Crystal & Symmetry & System & Method & Hill-averaged Poisson ratio & Polycrystalline longitudinal elastic wave velocity v$_{l}$ [km s⁻¹] & Shear sound speed (polycrystalline) [km s⁻¹] & Debye temperature (elastic) [K] \\
\hline
TaAu & Cmme & - & DFT (PBEsol) & 0.425 & 3.631 & 1.310 & 171.6 \\
ruthenium ditelluride & Pa-3 & 1 GPa & DFT (PBEsol) & 0.243 & 5.252 & 3.060 & 362.4 \\